First-principles data

Within LDA, trigonal Ta₃Mo₃C₄ in P3m1, No. 156 (biaxial ε_∥ = +0.8%, (0001) plane) is found to have a computed band gap of 0.00 eV. Within r2SCAN, cubic Ru₃Si in Fm3̄m, No. 225 is found to have a density of states within about 0.2 eV of the Fermi level of 0.920 states/eV per atom, a mean Fermi velocity of 2.685 10⁵ m/s, a spin polarisation near the Fermi level of 28.62 % and a largest spin moment on one atom of 1.708 μB. Within PBE, monoclinic AuNaTe₄ in P2/c, No. 13 is found to have a mean electron effective mass of 0.35 electron masses. orthorhombic HfZr₄CN₄ in Imm2, No. 44 was studied in MS2, where its density of states within about 0.2 eV of the Fermi level equals 0.304 states/eV per atom. chalcopyrite ZnGeAs₂ (biaxial ε_∥ = -1%, (110) plane) was studied in PBEsol, where its strain normal to the (110) plane equals 0.643 %. cubic BaSnO₃ (initial space group R3m) was studied in PBEsol (remark: without LO-TO splitting), where its highest zone-center phonon frequency equals 605 cm⁻¹. Experimentally, it has a highest zone-centre phonon of 723 cm⁻¹ (cubic perovskite, single crystal, LO3 mode, flux-grown, far-IR spectroscopy). tetragonal BaHI in P4/nmm, No. 129 (shear strain of +3.38% between the [100] and [001] directions) was studied in PET-OMAD-S+D3(BJ) (machine-learned potential), where its energy relative to the unstrained cell equals 1.872 meV/atom and its shear stress equals 0.677 GPa. Within PBE, GeSi3O8 in C2/m (+0.5% biaxial strain in the (001) plane) is found to have a computed band gap of 3.64 eV.